DFT results

- BaCa2Bi2 (space group P-3m1, #164): HSE06 + spin-orbit coupling undoped electrical conductivity over relaxation time along the a axis at 600 K 7.2e-05 ×10¹⁸ per Ω m s, undoped electrical conductivity over relaxation time along the a axis at 900 K 0.0073 ×10¹⁸ per Ω m s, intrinsic electrical conductivity in the c direction divided by the relaxation time at 600 K 6.6e-05 ×10¹⁸ per Ω m s, intrinsic electrical conductivity in the c direction divided by the relaxation time at 900 K 0.0051 ×10¹⁸ per Ω m s
- PrNiGe2 (space group Cmcm, #63): DFT-r2SCAN SC gap with 4f magnetism ignored 0.043 meV, London penetration length excluding 4f moments 52 nm, superconducting ξ with 4f magnetism excluded 2000 nm, electronic heat capacity coefficient renormalised by electron-phonon coupling 5.5 mJ/(K² mol of formula units), density of states at the Fermi level for both spins 0.42 per eV per atom, plasma energy ħω_p 4.5 eV
- BaAgInF6 (space group P312, #149), conduction-band electrons: r2SCAN + spin-orbit coupling thermopower at 600 K for a doping level of 1e+18 cm⁻³ -515 uV/K, thermopower at 600 K for a doping level of 1e+19 cm⁻³ -319 uV/K, thermopower at 600 K for a doping level of 1e+20 cm⁻³ -140 uV/K
- Ba4Sb2O (space group I4mm, #107): r2SCAN+rVV10 mean phonon frequency ⟨ω⟩ for Ba atoms 79 cm⁻¹, mean phonon frequency ⟨ω⟩ for Sb atoms 85 cm⁻¹, mean phonon frequency ⟨ω⟩ for O atoms 254 cm⁻¹
- Ca3VN3 (space group Cmcm, #63), evaluated at temperature T = 600 K: DFT-r2SCAN median mean free path Λ of thermal energy carriers 16 nm, median heat-carrier speed 3.9 km s⁻¹, median heat-carrier lifetime 2.9 ps
- tetragonal zircon BVO (space group I4_1/amd, #141): DFT-r2SCAN mean phonon frequency ⟨ω⟩ for Bi atoms 83 cm⁻¹, mean phonon frequency ⟨ω⟩ for V atoms 414 cm⁻¹, mean phonon frequency ⟨ω⟩ for O atoms 388 cm⁻¹
- La2HfO5 (space group Pnma, #62): DFT-r2SCAN static relative permittivity 14.9
- Na2NbF6 (space group P4_2/mnm, #136): DFT-r2SCAN (remark: has imaginary modes) lowest phonon frequency ω_min (imaginary shown as negative) -116 cm⁻¹, ω_max 612 cm⁻¹, highest LO phonon frequency at Γ 612 cm⁻¹